{"formula": "CuAu-type NiPt (110)", "case": "film 3.8 angstroms in thickness", "xc": "LDA (VWN)", "magnetization M [μB/atom]": 0.6}
{"formula": "Co₂Cu₂Al (001)", "sg": "I4/mmm, tetragonal", "case": "film 21.9 angstroms in thickness", "xc": "PBE", "magnetization M [μB/atom]": 0.3}
{"formula": "FeCoMn₂ (110)", "sg": "F4̄3m, cubic", "case": "film 4.0 angstroms in thickness", "xc": "LDA (VWN)", "magnetization M [μB/atom]": 2.9}
{"formula": "MoFePtNi", "sg": "P4mm", "xc": "PBE", "magnetization M [μB/atom]": 0.8}
{"formula": "NbMnGe₄", "sg": "C2/m, monoclinic", "xc": "PBE", "magnetization M [μB/atom]": 0.3}
{"formula": "CaCu5-type LaCo₅", "xc": "LDA", "magnetization M [μB/atom]": 1.1, "experiment": "saturation moment per atom = 1.18 μB (CaCu5 type)"}
{"formula": "Cr2TiS4", "sg": "C2/m", "case": "(001) surface, 15.8 Å film", "xc": "PBEsol", "magnetization M [μB/atom]": 0.5}
{"formula": "Gd₃InN", "sg": "Pm3̄m, cubic", "xc": "r²SCAN", "magnetization M [μB/atom]": 4.4}
{"formula": "VNbO₄", "sg": "I4̄m2, tetragonal", "xc": "r²SCAN", "magnetization M [μB/atom]": 0.3}
{"formula": "VSn₃S₈", "sg": "P3̄m1, trigonal", "case": "isolated sheet, 2 ML", "xc": "LDA", "magnetization M [μB/atom]": 0.1}
{"formula": "CaMnBi₂", "sg": "P4/nmm, tetragonal", "xc": "r²SCAN", "remark": "not the ground state", "magnetization M [μB/atom]": 1.1}
{"formula": "CoAl", "case": "(001) film, about 12 Å thick (on the ordered crystal's own axes)", "xc": "optB86b-vdW", "magnetization M [μB/atom]": 0.2}
{"formula": "ZrCoH₃ (100)", "sg": "Cmcm, orthorhombic", "case": "film 3.5 angstroms in thickness", "xc": "PBE", "magnetization M [μB/atom]": 0.2}
{"formula": "Mn₂SbPSe₆", "sg": "R3, rhombohedral", "case": "isolated sheet, 2 ML", "xc": "rVV10", "magnetization M [μB/atom]": 0.8}
{"formula": "M'-type DyTaO₄", "xc": "r²SCAN", "remark": "not the ground state", "magnetization M [μB/atom]": 0.8}
{"formula": "hcp Ni (0001)", "case": "film 16.1 angstroms in thickness", "xc": "PBEsol", "magnetization M [μB/atom]": 0.6}
{"formula": "VSeTe", "sg": "P3̄m1, trigonal", "case": "isolated sheet, 2 ML", "xc": "rev-vdW-DF2", "magnetization M [μB/atom]": 0.3}
{"formula": "LaMn₂Ge₂ (101)", "sg": "I4/mmm, tetragonal", "case": "film 11.4 angstroms in thickness", "xc": "PBEsol", "magnetization M [μB/atom]": 1.0}
{"formula": "full-Heusler VMn₂Al (110)", "case": "film 4.1 angstroms in thickness", "xc": "LDA", "remark": "doubtful", "magnetization M [μB/atom]": 0.7}
{"formula": "MnCoF₄ (100)", "sg": "Cmmm, orthorhombic", "case": "film 10.1 angstroms in thickness", "xc": "r²SCAN", "remark": "not the ground state; doubtful: the run may have ended in a false, metastable or unconverged electronic or spin state", "magnetization M [μB/atom]": 1.3}
{"formula": "PrScAgZn", "sg": "P4mm", "xc": "r²SCAN", "magnetization M [μB/atom]": 0.6}
{"formula": "NiAl", "case": "(110) slab, about 14 Å thick, with iron in place of the outermost aluminum", "xc": "PBEsol", "magnetization M [μB/atom]": 0.5}
{"formula": "CaMgMn3O8", "sg": "Cm", "xc": "r²SCAN", "magnetization M [μB/atom]": 0.7}
{"formula": "CrZrN₂", "sg": "P4/mmm, tetragonal", "xc": "PBEsol", "magnetization M [μB/atom]": 0.7}
{"formula": "Ni₃Cu₂", "sg": "I4/mmm, tetragonal", "xc": "PBEsol", "magnetization M [μB/atom]": 0.2}
{"formula": "FeRh", "case": "(110) slab, about 10 Å thick, with zirconium in place of the outermost iron", "xc": "PBEsol", "magnetization M [μB/atom]": 1.1}
{"formula": "La₃TiO₆", "sg": "P6̄2m, hexagonal", "xc": "WC", "magnetization M [μB/atom]": 0.1}
{"formula": "CoCu", "sg": "P-6m2", "case": "(11-20) surface, 7.4 Å film", "xc": "PBEsol", "magnetization M [μB/atom]": 0.8}
{"formula": "La₂Co₂O₃Se₂ (100)", "sg": "I4/mmm, tetragonal", "case": "film 6.0 angstroms in thickness", "xc": "HSEsol", "remark": "not the ground state", "magnetization M [μB/atom]": 0.5}
{"formula": "olivine-type LiMnAsO₄", "xc": "WC", "remark": "not the ground state", "magnetization M [μB/atom]": 0.7}
{"formula": "LuTiB₂O₆", "sg": "R3̄, rhombohedral", "xc": "SCAN", "magnetization M [μB/atom]": 0.1}
{"formula": "Ba₄Ru₂TaNbO₁₂", "sg": "I4/mmm, tetragonal", "xc": "PBE", "magnetization M [μB/atom]": 0.1}